[GGA-PBEsol] Bi12MoO20 (I23): bulk modulus = 40 GPa
[a search for surface states (r2SCAN+rVV10)] Ag₂MgSn₂Cl₈ (C2/m, No. 12) (remark: may differ on a face or cut of like energy): computed reach of empty surface states into the gap = 0.00 eV, computed reach of filled surface states into the gap = 0.08 eV, computed part of the gap that surface states fill = 0.08 eV
[r²SCAN] ScGaO3 (P63cm) (remark: without LO-TO splitting): highest zone-center phonon = 718 cm⁻¹
[r²SCAN] (100) KMgBi surface (Pnma, No. 62): surface energy = 0.37 J/m²
[r²SCAN] RhSi (Pnma), (010) surface: surface energy = 1.88 J/m²
[r²SCAN] VMoC (Pca2₁, No. 29): volume = 11.6 Å³ per atom
[r²SCAN] ScTi2N (Cmmm): formation energy = -1.02 eV per atom
[r²SCAN] Hf₃Ni₇ (P-1, No. 2), Cᵢ: binding energy of one added C atom = -0.28 eV, volume that one added C atom takes up = 6.1 Å³, change of the cell's net moment with one C atom added = 0.00 μB
[r²SCAN] Ba₂PtAu₂ (Cmce, No. 64): shear modulus = 16 GPa, Young's modulus = 43 GPa
[r²SCAN] Sr5Mg24Ge18 (Cmmm): density = 3.58 g/cm³, energy above competing phases = 30 meV/atom, cohesive energy = 2.96 eV/atom, states at Fermi level = 0.20 per eV per atom
[HSE06 with spin-orbit coupling where it matters, averaged at 300 K, over all directions] CaMg₃Te₄ (R-3m, No. 166): mean hole mass in HSE06 = 0.51 mₑ
[r2SCAN+rVV10] Bi2Cu2Se5 (P3m1), no spin: density = 6.92 g/cm³, cohesive energy = 3.26 eV/atom, states at Fermi level = 0.488 per eV per atom